| formula | space group | functional | E_f [eV atom⁻¹] |
|---|---|---|---|
| La4Ir2S | #12 | r²SCAN | -1.13 |
| BaYAuSe3 | #12 | r2SCAN+rVV10 | -1.68 |